Computed values

monoclinic La2 O6 Pt1 Zn1 (space group P2₁/c), Eu(La); r2SCAN with HSE06 band edges; trap level E_t − E_v (−1/0) 2.24 eV; trap depth E_c − E_t (−1/0) 1.10 eV
In6WO12 (space group R-3), In vacancy; r2SCAN with HSE06 band edges; trap level E_t − E_v (+2/+3) 0.58 eV; trap depth E_c − E_t (+2/+3) 3.12 eV; trap level E_t − E_v (+1/+2) 1.55 eV; trap depth E_c − E_t (+1/+2) 2.15 eV; trap level E_t − E_v (0/+1) 1.65 eV; trap depth E_c − E_t (0/+1) 2.04 eV
rhombohedral Ca2 O8 Pt3 (space group R3̄m), Hᵢ; r2SCAN with HSE06 band edges (remark: further charges may be stable); trap level E_t − E_v (−1/+1) 1.55 eV; trap depth E_c − E_t (−1/+1) 1.37 eV
tetragonal Ag2 Be1 Se4 Sn1 (space group I4̄2m), Li(Be); r2SCAN+rVV10 with HSE06 band edges; trap level E_t − E_v (−1/0) 0.13 eV; trap depth E_c − E_t (−1/0) 0.59 eV
Li8TaNb7O24 (space group R3), Li on Nb's site, site 3a at 0 0 0.28; DFT-HSE06 (remark: further charges may be stable); trap level E_t − E_v (0/+1) 1.85 eV; trap depth E_c − E_t (0/+1) 3.28 eV
triclinic Bi25 Ga1 O39 (space group P1), Ga(Bi), at (0.25, 0.07, 0.58), Wyckoff 1a; r2SCAN with HSE06 band edges (remark: further charges may be stable); trap level E_t − E_v (−2/0) 2.80 eV; trap depth E_c − E_t (−2/0) 0.62 eV
BiSnSbO6 (space group P-31c), Sn vacancy; r2SCAN with HSE06 band edges (remark: further charges may be stable); trap level E_t − E_v (−4/−3) 0.98 eV; trap depth E_c − E_t (−4/−3) 2.46 eV
monoclinic Hg2 Rb2 Sn1 Te4 (space group C2/m), Ba(Rb); DFT-HSE06; trap level E_t − E_v (0/+1) 0.75 eV; trap depth E_c − E_t (0/+1) 0.00 eV
Ba2SiSe4 (space group P21/m), interstitial Si; DFT-HSE06; trap level E_t − E_v (−2/−1) 2.62 eV; trap depth E_c − E_t (−2/−1) 0.63 eV
WMoS4 (space group P-6m2), S vacancy, site 2g at 0 0 0.38; DFT-HSE06; trap level E_t − E_v (−1/0) 0.91 eV; trap depth E_c − E_t (−1/0) 0.45 eV
tetragonal hafnium titanate (HfTiO₄) (space group I4₁/a), Nb(Ti); DFT-HSE06; trap level E_t − E_v (0/+1) 3.89 eV; trap depth E_c − E_t (0/+1) 1.07 eV
alpha-aluminium oxide (space group R3̄c), (Zn(Al)–Y(Al)) defect complex; DFT-r2SCAN; trap level E_t − E_v (+1/+2) -0.36 eV; trap level E_t − E_v (0/+1) 0.22 eV; trap level E_t − E_v (−1/0) 0.80 eV
monoclinic Ag2 Cd1 Se2 Si1 Te2 (space group C2), Hᵢ; r2SCAN+rVV10 with HSE06 band edges; trap level E_t − E_v (−1/+1) 0.67 eV; trap depth E_c − E_t (−1/+1) 0.66 eV
BaMg(CO3)2 (space group R-3c), La on Ba's site; DD-RSH-CAM; trap level E_t − E_v (0/+1) 6.85 eV; trap depth E_c − E_t (0/+1) 2.21 eV; trap level E_t − E_v (−1/0) 6.94 eV; trap depth E_c − E_t (−1/0) 2.13 eV; trap level E_t − E_v (−2/−1) 7.66 eV; trap depth E_c − E_t (−2/−1) 1.41 eV
h-BN (space group P63/mmc), N on B's site; PBE0 (remark: N_B(+2) may not be converged); trap level E_t − E_v (+1/+2) 0.58 eV
olivine-type Mg₂SnS₄, F(S), Wyckoff 8d, x = 0.17, y = 0.5, z = 0.24; DFT-HSE06 (remark: further charges may be stable); trap level E_t − E_v (−1/+1) 1.93 eV; trap depth E_c − E_t (−1/+1) 1.31 eV